## nitrogen vacancy (V_N) in the vicinity of the Si4O5N2/Si(001) interface, distance to interface 1 = 4.1 Å, in a-Si4O5N2, Si coordination number 3
HISS results
remark: one site in one model; shallow levels aren't counted; the defect moves or rebonds away from this site; includes a wider rearrangement of the stack
stable charge with the Fermi level at the VBM of Si: 1 e
stable charge with the Fermi level at the CBM of Si: -1 e

## diamond cubic Si (space group Fd-3m), interstitial Os, net spin 1 μB at charge +1 and 2 μB at charge 0
DD-r²SCAN results
remark: such barriers missed their lab check, and real ones can be far lower
Marcus capture barrier (hole capture at charge 0): 0.89 eV

## rock-salt GaN co-doped with 33.3 at.% Zn and 16.7 at.% Ta (cation basis), zero stress, one Ga24Zn16Ta8N48 special quasirandom structure (SQS)
HSE06 on r²SCAN+rVV10 geometries results
remark: this method missed its lab check
computed band gap (counting any defect levels): 2.40 eV

## Si(SiH3)3-F + OH⁻ (Si-F cleavage in water, cluster model of halogen-etched Si), microsolvated by 6 extra waters, 1 mol/L etchant, associative route
ωB97M-V/C-PCM//B3LYP-D4 results
remark: this method missed its lab check; in ωB97M-V/SMD it lies below a neighboring minimum, so is no barrier from that side
Gibbs energy of the first transition state relative to the separated reactants (Si-O forms and H transfer, 25 °C): 17.3 kJ/mol

## In-Ga-Zn oxide (amorphous, 4:1:1 metal atomic ratio), In atom (bonded to 5 O; 2.75 Å from the defect) at an O vacancy holding one H (charge +1; as H on metal; the missing O was bonded to 4 In; nearest metals In at 2.0 Å, In at 2.1 Å, In at 2.2 Å, In at 2.8 Å and In at 3.7 Å)
HSE06 on r²SCAN geometries results
remark: such values missed their lab check, which had only other elements; a learned potential made the glass
quadrupole coupling C_Q of ¹¹⁵In: -290 MHz

## Si-terminated IrSi(011) surface with adsorbed O atoms (lattice axes b < a < c), in-plane cell area 1.57 nm²
optB88-vdW//rev-vdW-DF2 results
remark: not checked against measurements; the surface itself rearranges; lies above a mixture of thinner and denser layers in rev-vdW-DF2
mean formation energy per adsorbate (5.1 per nm², against O2(g)): -2.52 eV

## monoclinic (P21/c) ZrO2 with Cr on 6.25% of the cation sites and compensating vacancies on 1.56% of the O sites, stress-free, one quasi-random Zr30Cr2O63 cell
HSE06 results
remark: not checked against measurements
shortest edge of the pseudocubic cell: 5.142 Å
middle edge of the pseudocubic cell: 5.166 Å
longest edge of the pseudocubic cell: 5.327 Å

## the gas-phase oxidative addition MoCl4 + N2H4 → Mo(NH2)2Cl4
PW6B95-D3(BJ)//ωB97X-D3(BJ) results
remark: the same calculation in ωB97M-V missed its lab check on activation energies
transition-state enthalpy at 298 K (relative to the separated reactants, triplet path, step 2 of 2): 44.5 kJ/mol

## electron-impact dissociative attachment of SiH2FI gas forming SiHFI and H⁻
r²SCAN-D4//ωB97X-D3(BJ) results
remark: not checked against measurements
thermochemical threshold energy at 0 K: 2.99 eV

## Br atom loss from gaseous BH2Br to form BH2
B2GP-PLYP-D3(BJ)//ωB97X-D3(BJ) results
remark: not checked against measurements
bond dissociation energy at 0 K: 4.47 eV

## the reaction Co(iPr-amd)2(g) + Si2H6(g) → CoSi2(s) + 2 CH3CCH(g) + 4 CH3CN(g) + C2H4(g) + 8 H2(g), iPr-amd: N,N'-diisopropylacetamidinate
ωB97M(2) with measured sublimation enthalpies and rev-vdW-DF2's formation energy of the solid results
remark: the same calculation in ωB97M-V missed its lab check
reaction enthalpy at 298 K: 7.20 eV

## TaN (space group P-6m2), randomly distributed H_N substitutional defects, 12% of N sites, equivalent to 5.9 per 100 total lattice sites
r²SCAN on PBEsol geometries results
density of states at the Fermi level: 0.21 states/(eV atom)